First-principles data

According to rev-vdW-DF2, SiH4 adsorbed on Si-terminated MnP-type RhSi(011) (axes b < a < c) precovered with 10.1 F per nm² (1.58 nm² cell) (remark: the surface itself rearranges; the layer rearranges into a lower form than its reference; an adsorbed state may be short-lived; it may split as it lands; may include a further rebuilding of the surface) has a shortest H-Rh distance (adsorbate H, surface Rh) of 1.89 Å and a longest intra-adsorbate Si-H bond length of 1.58 Å.

According to r²SCAN with HSE06 band edges, Er(Si) in α-silicon nitride (Wyckoff position 6c, coordinated by 4 N at an average distance of 1.74 Å) (remark: a charge may not be stable; the host's gap may be too narrow; the carriers may be the host's own; this method missed its lab check; 4f levels left out) has a (0/-1) defect level above the top of the valence band of 1.51 eV and a (0/-1) defect level below the bottom of the conduction band of 4.62 eV.

According to r2SCAN, a freestanding nanowire (growth direction [111], diameter 0.45 nm) of Al1 Os1 (Pm-3m, cubic) (6-atom Al3Os3 repeat unit) (remark: not checked against measurements) has an energy ΔE above the bulk crystalline phase (T = 0 K) of 2.018 eV/atom and a surface excess energy based on nominal area at 0 K of 2.67 J m⁻².

At the optB86b-vdW on r²SCAN geometries level, diffusion of interstitial manganese in N5 Ta4 (I4/m, tetragonal) shows a magnetic moment of the manganese atom in the minimum-energy configuration of 3.53 Bohr magnetons.

According to PBEsol on r²SCAN+rVV10 geometries, a polar o-phase (Pca21) Hf0.5Zr0.5O2 (111) film with 6 layers of metal ions and vacuum on both sides (polar axis c, Hf and Zr in alternate planes, 1×2 cell, with 2 × (OH⁻ added on the positive face and H⁺ added on the negative face), doped with 1 Si for Hf per 91 Å² cell, dopants in the outermost cation layer at the polarization's negative face) (remark: not checked against measurements) has a Si substitution energy referenced to α-cristobalite (taken up) and monoclinic HfO2 (given off) of 0.669 eV per Si.

According to RPBE on r²SCAN+rVV10 geometries, a short-circuited TiN(111)/Hf0.5Zr0.5O2(001)/TiN(111) capacitor with a polar Pca2_1 film and Ti-terminated electrodes (8 cation planes thick, ordered alloy, at -1% biaxial strain, rock-salt TiN strained to fit the film, abrupt single-domain model, polarization counted from cubic fluorite) (remark: the same calculation in r2SCAN+rVV10 missed its lab check; includes any change in the interface's bonding) has an electron barrier with polarization pointing away from the electrode minus that with it pointing toward the electrode of -0.03 eV.

According to HISS, Ga vacancy (V_Ga) near the heterojunction of pseudomorphic Al0.25Ga0.75N with GaN(0001) (6.1 Å from interface 2 into the Al0.25Ga0.75N facing the N-polar (000-1) face of GaN, bonded to 4 N) (remark: one site in one model; a metastable level in HSE06; a broken-symmetry spin state; the same calculation in HSE06 missed its lab check) has a (+1/0) charge transition level above the VBM of GaN of 1.33 eV.

At the detailed balance with unit sticking on optB88-vdW//rev-vdW-DF2 level, CH2CHNCH2 adsorbed on Al-terminated NiAl(100) (remark: the same calculation in rev-vdW-DF2 missed its lab check on binding energies) shows a log10(k_des/s⁻¹) at 200 °C of -17.1, a log10(k_des/s⁻¹) at 300 °C of -10.9 and a log10(k_des/s⁻¹) at 400 °C of -6.5.

At the binary-encounter-Bethe (BEB) theory on G0W0 levels//ωB97X-D3(BJ) level, gaseous Co(SiCl3)(CO)3 (name: tricarbonyl(trichlorosilyl)cobalt) (remark: not checked against measurements) shows a maximum total electron-impact ionization cross section of 24.9 Å² and an electron energy at which the ionization cross section peaks of 84 eV.

According to transition-state theory on rev-vdW-DF2//r²SCAN+rVV10, the reaction NH3(g) → NH2* + H* (dissociative adsorption; NH2 goes to the B atom and H to the N atom) at two bonded surface atoms (bare B and bare N) on bare GaN(10-10) (1.32 nm² surface cell) (remark: r2SCAN+rVV10 missed its lab check on barriers; a higher saddle may lie on the way; the adsorbed state is at another site) has a lg(k/s⁻¹), adsorbed state → TS, at 700 °C of 5.0, a lg(k/s⁻¹), adsorbed state → TS, at 900 °C of 6.4 and a lg(k/s⁻¹), adsorbed state → TS, at 1100 °C of 7.4.

At the transition-state theory on RPBE level, W/Al(111) (single adatom, 1.5% biaxial compression) (remark: not checked against measurements; the adatom is metastable, as it's lower once it enters or rearranges the surface; the prefactor is assumed, and may be tenfold off) shows an exchange rate per path with a surface atom at 25 °C of 58000 s⁻¹, an exchange rate per path with a surface atom at 100 °C of 3e+06 s⁻¹, an exchange rate per path with a surface atom at 250 °C of 2.9e+08 s⁻¹ and an exchange rate per path with a surface atom at 400 °C of 3.9e+09 s⁻¹.

According to rev-vdW-DF2, the band of the symmetric C-H stretch of CH2 bonded to two C (mixed with the symmetric C-H stretch of CH3 bonded to C; one mode per cell) at the reacting site after the step O-H* + Si(nPr)Cl3 → O-Si(nPr)Cl2* + HCl on hydroxylated monoclinic HfO2(-111), with 2.3 terminal OH and 2.3 bridging OH per nm² (1.3 nm² cell) (remark: such values missed their lab check in r2SCAN+rVV10; the product may have lower forms) has a harmonic vibrational frequency of 2934 cm⁻¹.

According to HSE06, the Hf(Zr)–Ti(Zr) pair in m-zirconia (charge -2, spin 1, about C1 symmetry, nucleus: O with 2 Zr at 2.11 to 2.20 Å, 1 Hf at 2.12 Å and 1 Ti at 2.31 Å, 2.31 Å from the atom with the most spin) has an isotropic hyperfine interaction with the oxygen-17 nucleus of 1.63 MHz, an electron–nuclear dipolar coupling constant T for ¹⁷O (A∥ = A_iso + 2T) of 0.41 MHz, a ¹⁷O NQCC of -0.62 MHz, a nuclear quadrupole coupling asymmetry η of 0.57 and a net unpaired spin inside the atomic Voronoi polyhedron of 0.025 electrons.

At the r2SCAN level, the 14 O atoms (those within 4 Å of the defect) at an O vacancy holding one H (charge +1; as H on metal; the missing O was bonded to 4 Ga; nearest metals Ga at 1.9 Å, Ga at 2.2 Å, Ga at 2.3 Å, Ga at 2.5 Å and Ga at 3.3 Å) in amorphous In-Ga-O with In:Ga = 1:5 (remark: not checked against measurements; a learned potential made the glass; without the cell's charged background, about 0.2 eV higher per unit of positive charge) shows a mean initial-state O 1s core-level shift (CLS) in binding energy vs. the same atoms without the defect of 0.14 eV.

At the r²SCAN ΔSCF on r²SCAN+rVV10 geometries level, an O atom (in CO; bonded to C) of the adsorbed product of the step Ni(CO)4 → Ni(CO)3* + CO* on bare Ir(111) surface (coverage = 0.98/nm2) (remark: its lab check passed, but had no case like this; the product may have lower forms) shows an O 1s core-level binding energy relative to E_F (calibrated against one experimental peak) of 532.09 eV.

According to HSE06, interstitial H near the interface of nitrided SiO2 on 4H-SiC(11-20) (4.9 Å into the amorphous SiO2 from interface 2, bonded to 1 O at charge +1, bonded to 1 Si at charge -1) (remark: one site in one model; its depth differs with its charge) has a net spin moment of the cell at charge -1 of 0.00 Bohr magnetons, a H–Si bond length, the shortest bond of the H atom, in charge state -1 of 1.518 Å and a partial charge of the hydrogen atom from intrinsic atomic orbitals, charge state -1 of -0.29 e.